Within PBEsol ΔSCF on r2SCAN geometries, the complex formed by a Re dopant on a W site and a P dopant on a Se site in 2H-WSe2 (2H polytype, at the measured lattice, charge 0, atom: Re with 1 P at 2.42 Å and 5 Se at 2.50 to 2.51 Å, part of the defect) (remark: such values missed their lab check, which had only other elements; the frozen core may make Re's shifts too large) is found to have a Re 4f BE shift referenced to the rhenium-on-tungsten defect with charge +1 of -0.53 eV.